Calculated properties

## TaAgTl$_2$S$_4$ (space group #14)
r2SCAN+rVV10 results
average Bader volume per Tl atom: 29.4 Å³
average Bader volume per Ag atom: 21.4 Å³
average Bader volume per Ta atom: 14.2 Å³
average Bader volume per S atom: 28.3 Å³

## Zn$_4$Pd$_3$MgLa$_2$ (space group #115)
r²SCAN results
average Bader volume per La atom: 22.7 Å³
average Bader volume per Mg atom: 7.0 Å³
average Bader volume per Pd atom: 24.3 Å³
average Bader volume per Zn atom: 18.4 Å³

## Cu$_5$Bi$_2$B$_4$O$_{14}$ (space group #2)
r²SCAN results
average Bader volume per Bi atom: 22.3 Å³
average Bader volume per Cu atom: 10.1 Å³
average Bader volume per B atom: 1.6 Å³
average Bader volume per O atom: 13.8 Å³

## Al$_{12}$AgMg$_{16}$ (space group #160)
r²SCAN results
average Bader volume per Mg atom: 8.1 Å³
average Bader volume per Ag atom: 27.5 Å³
average Bader volume per Al atom: 34.2 Å³

## ZrTa2B6 (space group P6/mmm)
r²SCAN results
average Bader volume per Zr atom: 11.0 Å³
average Bader volume per Ta atom: 11.8 Å³
average Bader volume per B atom: 8.4 Å³

## Rh$_7$Mg$_4$As$_6$ (space group #229)
r²SCAN results
average Bader volume per Mg atom: 5.7 Å³
average Bader volume per Rh atom: 18.2 Å³
average Bader volume per As atom: 19.0 Å³

## InMg$_2$AgSe$_4$ (space group #8)
r2SCAN+rVV10 results
average Bader volume per Ag atom: 23.8 Å³
average Bader volume per Mg atom: 6.9 Å³
average Bader volume per In atom: 20.7 Å³
average Bader volume per Se atom: 38.9 Å³

## CuNbSi (space group #129)
r²SCAN results
average Bader volume per Nb atom: 14.8 Å³
average Bader volume per Cu atom: 11.7 Å³
average Bader volume per Si atom: 15.3 Å³

## URb$_2$Cl$_5$ (space group #62)
r2SCAN+U results
average Bader volume per Rb atom: 27.6 Å³
average Bader volume per U atom: 21.7 Å³
average Bader volume per Cl atom: 33.6 Å³

## tellurium dioxide (space group #2)
r²SCAN results
average Bader volume per Te atom: 17.6 Å³
average Bader volume per O atom: 14.9 Å³

## In$_3$PS$_3$ (space group #31)
r2SCAN+rVV10 results
average Bader volume per In atom: 19.8 Å³
average Bader volume per P atom: 28.7 Å³
average Bader volume per S atom: 31.9 Å³

## HfK$_4$Sb$_2$F$_{14}$ (space group #2)
r²SCAN results
average Bader volume per K atom: 19.0 Å³
average Bader volume per Hf atom: 9.7 Å³
average Bader volume per Sb atom: 19.8 Å³
average Bader volume per F atom: 15.5 Å³